Calculated properties

Formula  Case  Functional  Remark  Result
bare Ta(110)  reaction BuSH → SH* + C4H9* (BuSH = butanethiol), 1.23 nm² cell  RPBE//r²SCAN+rVV10  not checked against measurements  energy change from isolated reactants to adsorbed products, surface annealed -2.28 eV
SiClI3(ads) → SiClI2(ads) + I(ads) on Si-terminated CoSi2(111)  -  optB88-vdW//rev-vdW-DF2  not checked against measurements  reaction energy with each species adsorbed separately -1.22 eV